First-principles data

1. NaCdBi intermetallic (space group P-62m): r2SCAN meta-GGA volume 28.2 Å³/atom